tetragonal BaHfS4Sr [#107] was studied in r2SCAN+rVV10, where its hull distance equals 72 meV atom⁻¹, its E_coh equals 5.49 eV/atom, its crystal density equals 4.78 g/cm^3 and its formation energy with SOC equals -2.184 eV/atom.
In the lab, P2Zn (β, monoclinic, P21/c) shows a density of 3.55 g/cm³. orthorhombic P2Zn [#33] was studied in r2SCAN, where its hull distance equals 0.0 meV atom⁻¹, its E_coh equals 3.08 eV/atom and its crystal density equals 3.58 g/cm^3.